Compound; Symmetry; System; Theory; out-of-plane strain normal to (0001) [%]
ZrTa₄C₅; R3̄m, no. 166; -3% isotropic strain within the (0001) plane; DFT-PBEsol; 2.287
BaSr2Ti3O9; P-3m1; +0.5% biaxial strain in the (0001) plane; DFT-r2SCAN; -0.284
TaW₂N₃; P6̄m2, no. 187; +2% isotropic strain within the (0001) plane; DFT-PBE; -1.317
HfVS₄; P3̄m1, no. 164; +1% isotropic strain within the (0001) plane; PBE+D3(BJ); -0.506
Ni₄GeSi₃; R3, no. 146; +1% isotropic strain within the (0001) plane; DFT-PBE; -1.087
Ga5AlN5P; P3m1; +1.5% biaxial strain in the (0001) plane; DFT-PBE; -0.696
NiAs₂O₆; P3̄1m, no. 162; -1% isotropic strain within the (0001) plane; DFT-PBE; 0.671
SnGeSe₄; P3̄m1, no. 164; -1% isotropic strain within the (0001) plane; r²SCAN+D3(BJ); 0.810